With r2SCAN+D3(BJ)-ATM, we obtain for WOCl<sub>4</sub> (tungsten(VI) oxytetrachloride) [#2] a formation enthalpy of -1.39 eV/atom. As measured, WOCl4 (I4) has a formation enthalpy of -671 kJ/mol (298 K).

Calculations on LuSc<sub>2</sub>Ga<sub>2</sub>N<sub>5</sub> [#166] with PET-OMAD-S (machine-learned potential) yield a formation enthalpy of -1.21 eV/atom.

With r2SCAN, we obtain for Mn<sub>3</sub>Ga [#225] (remark: not the ground state) a formation enthalpy of 0.00 eV/atom.

With r2SCAN+rVV10, we obtain for AuBe5-type HfNi<sub>5</sub> a formation enthalpy of -0.32 eV/atom.

With AM05, we obtain for MgZn<sub>2</sub>Hg<sub>3</sub>Se<sub>4</sub>Te<sub>2</sub> [#8] a formation enthalpy of -0.48 eV/atom.

Calculations on B3Al2P4As [R3m] with PET-MAD-S 1.6 (machine-learned potential) yield a formation enthalpy of -0.25 eV/atom.

Calculations on Ti<sub>4</sub>Ru<sub>3</sub>Cu [#47] with r2SCAN+D3(BJ)-ATM+SOC yield a formation enthalpy of -0.63 eV/atom.

Calculations on Pb2SeTe [P4/nmm] with r2SCAN+SOC (remark: doubtful: it includes the strain energy of another functional's geometry) yield a formation enthalpy of -0.52 eV/atom.